Formula; Symmetry; Method; Remark; net magnetic moment μ [Bohr magnetons per atom]
KEuFe₄As₄; P4/mmm, #123; DFT-r2SCAN; -; 0.00
HfCuGa; P-6m2, #187; DFT-PBE; -; 0.00
CsYCdTe₃; Cmcm, #63; r²SCAN+rVV10; -; 0.00
Cs₂TlPb₂; C2/c, #15; DFT-PBE; -; 0.00
Lu₆FeSb₂; P-62m, #189; DFT-PBE; -; 0.08
Cs₃Tl₂Cl₅; Cmmm, #65; r²SCAN+rVV10; -; 0.00
tungstic oxide; Pnma, #62; DFT-r2SCAN; -; 0.00
Rb₂SnSi₂O₇; R-3m, #166; DFT-PBE; -; 0.00
C2Cl6; C2/m; r²SCAN+rVV10; -; 0.00
Fe₂Cr₃O₈; P4₃32, #212; r²SCAN+U; the magnetic order is undecided; 0.15
MgZrSi; P4/nmm, #129; DFT-r2SCAN; -; 0.00
SrPb3; I4/mmm; DFT (LDA); -; 0.00
Zr₅NiSb₃; P6₃/mcm, #193; DFT-r2SCAN; -; 0.00
P4S3Br2; Pmn21; r²SCAN+D4; -; 0.00
zirconium nitride iodide; R-3m, #166; r²SCAN+rVV10; -; 0.00
LiSrAs; P4/nmm; DFT-r2SCAN; -; 0.00